Nb4PS4 (I4/mcm, No. 140) was studied in r2SCAN meta-GGA, where its ΔHf equals -1.1 eV per atom.
Na3TlLa3YSe8 (R-3m, No. 166) was studied in r2SCAN meta-GGA, where its ΔHf equals -1.9 eV per atom.